Simulation summary

Formula, Case, Method, Remark, Desorption energy of the etching product [eV]
amorphous HfF4, "reaction HfCl2* + 2 F* → Hf vacancy + HfF2Cl2(g) at a top Hf atom (originally bonded to 6 F), 1.39 nm² cell", rev-vdW-DF2//r²SCAN+rVV10, not checked against measurements; one site of one small amorphous model, 2.17
LaF3(0001), "reaction La(py)2* + 3 F* → La vacancy + LaF3(py)2(g) (py = pyridine) at a top La atom (originally bonded to 9 F), 1.33 nm² cell", r²SCAN+rVV10, not checked against measurements; a state may be metastable, 5.24